TiSi in Pnma, In on Si's site by DFT-r2SCAN -> Bader charge of In -0.82 e, magnetic moment of In 0 μB, relaxation volume 10.9 Å³, shortest In-Si distance 2.54 Å, shortest In-Ti distance 2.63 Å
clean InP(110), surface In atom (bonded to 3 P, and to N of the adsorbate; 0.5 Å below the adsorbate-free surface's top heavy atom) beside intact adsorbed NH3, θ = 0.68 nm⁻² by r2SCAN on r2SCAN+rVV10 geometries -> Bader charge of In (ground state) 1.00 e, Bader charge of In (with the core hole, counting its charge) 1.16 e
GaN(0001) slab with a mixed top termination of 75% Ga–OH and 25% Ga–H2O, In atom (in C2H6In; bonded to 2 C, and to 2 O of the surface) of the adsorbed product of the step O-H* + InMe3 → O-InMe2* + CH4, θ = 0.95 nm⁻² by r2SCAN on r2SCAN+rVV10 geometries (remark: the slab has an unscreened polarization field; the surface is metastable, as it has a lower form; the product may have lower forms) -> Bader charge of In (ground state) 1.49 e, Bader charge of In (with the core hole, counting its charge) 1.88 e, adsorbate's gain of Bader electrons with the core hole (which overstates the charge transfer) 0.22
bixbyite In2O3 in Ia-3, Mo on In's site next to interstitial O, charge +3, on the In site with 6 O at 2.13 to 2.23 Å, atom: In with 6 O at 2.08 to 2.41 Å, 3.3 Å from the defect by DFT-r2SCAN -> Bader charge of In (ground state) 1.93 e, change in the Bader charge of In (from the perfect crystal) 0.00 e
diamond-cubic germanium in No. 227, In(Ge)–In(Ge) complex, at the measured lattice, charge 0, atom: In with 3 Ge at 2.54 to 2.55 Å and 1 In at 2.86 Å, part of the defect by DFT-r2SCAN -> Bader charge of In (ground state) 0.31 e
α-cristobalite SiO2(101) surface with 4.9 single silanol groups per nm², In atom (bonded to 3 Br, and to O of the surface) of intact adsorbed InBr3, θ = 0.61 nm⁻² by r2SCAN on r2SCAN+rVV10 geometries -> Bader charge of In (ground state) 1.51 e, Bader charge of In (with the core hole, counting its charge) 1.82 e, adsorbate's gain of Bader electrons with the core hole (which overstates the charge transfer) 0.10
an extra In atom in amorphous TiSi, relaxed from the largest voids, mean over sites by DFT-r2SCAN (remark: a learned potential made the glass) -> Bader charge of In (at the easiest hop's saddle) -0.39 e, Bader volume of In (at the easiest hop's saddle) 21.3 Å³, magnetic moment of In (at the easiest hop's saddle) 0 μB, distance from In to its nearest atom (at the easiest hop's saddle) 2.60 Å
interstitial In in densified vitreous SiO2, q = +3, average of the lowest-energy sites of the cells by DFT-r2SCAN (remark: the glass is a bond-switching model) -> Bader charge of In 2.06 e, net spin moment 0.0 μB